First-principles data

[PBEsol at r²SCAN's lattice] B4 ZnO, complex formed by a vacant oxygen site and a hydrogen interstitial, charge +1, C3v symmetry (remark: the H fills the vacancy): ⟨d(H–Zn)⟩ (defect H, 3 neighbors, 72-site cell, 1 k-point) = 1.913 Å